According to r2SCAN+rVV10, orthorhombic Ni$_2$CaSrB$_2$N$_2$ [Pmma, #51] (metal: Cs, role: anode) has a gravimetric Cs capacity (0.05 V lower cut-off) of 0 mAh/g.